DFT results

* hexagonal Mn$_3$Ge(0001) surface (space group No. 194), 6.2 Å thick film: GGA-PBEsol (remark: doubtful) density of states within about 0.2 eV of the Fermi level 0.882 states/eV per atom, spin polarisation near the Fermi level -34.76 %, largest spin moment on one atom 2.135 μB
* orthorhombic IrPtGeSi(100) surface (space group No. 31), 3.6 Å thick film: PW91 density of states within about 0.2 eV of the Fermi level 0.479 states/eV per atom
* PdNiSi2 (space group Pmn21), (010) surface, 5.4 Å film: GGA-PBEsol density of states within about 0.2 eV of the Fermi level 0.664 states/eV per atom
* rhombohedral NbVCO (space group No. 160): PBEsol+U density of states within about 0.2 eV of the Fermi level 0.450 states/eV per atom, mean Fermi velocity 4.450 10⁵ m/s
* rhombohedral Bi(10$\bar{1}$1) surface (space group No. 166), 11.3 Å thick film: GGA-PBEsol (remark: doubtful) density of states within about 0.2 eV of the Fermi level 0.134 states/eV per atom
* tetragonal RuPd$_2$NiGe$_2$(001) surface (space group No. 115), 13.0 Å thick film: GGA-PBEsol density of states within about 0.2 eV of the Fermi level 0.973 states/eV per atom
* rhombohedral VTaC$_2$(11$\bar{2}$0) surface (space group No. 166), 4.6 Å thick film: r²SCAN density of states within about 0.2 eV of the Fermi level 0.552 states/eV per atom
* trigonal TiWN(11$\bar{2}$0) surface (space group No. 156), 6.0 Å thick film: GGA-PBE density of states within about 0.2 eV of the Fermi level 0.684 states/eV per atom
* monoclinic W$_6$C$_5$(110) surface (space group No. 12), 13.1 Å thick film: r²SCAN density of states within about 0.2 eV of the Fermi level 0.368 states/eV per atom
* Heusler NbRu$_2$Al(110) surface, 4.3 Å thick film: LDA density of states within about 0.2 eV of the Fermi level 0.815 states/eV per atom
* Hf2CN (space group R-3m): PW91 density of states within about 0.2 eV of the Fermi level 0.217 states/eV per atom, mean Fermi velocity 9.292 10⁵ m/s
* SnGe2 (space group C2/m), (100) surface, 18.9 Å film, hydrogen-capped: GGA-PBEsol density of states within about 0.2 eV of the Fermi level 0.020 states/eV per atom, surface energy relative to the bulk and H2 molecules 0.460 J/m²
* RuIrO4 (space group P-421m), (100) surface, 4.5 Å film: LDA density of states within about 0.2 eV of the Fermi level 0.914 states/eV per atom
* TiAl$_2$, slab model of the (010) surface, thickness of about 12 Å, with substitution of the outermost Al by Ir: LDA density of states within about 0.2 eV of the Fermi level 0.770 states/eV per atom
* orthorhombic RuPt(100) surface (space group No. 31), 4.1 Å thick film: GGA-PBEsol density of states within about 0.2 eV of the Fermi level 1.771 states/eV per atom
* TiIrSi2 (space group Pmn21), (100) surface, 3.9 Å film: GGA-PBE density of states within about 0.2 eV of the Fermi level 1.025 states/eV per atom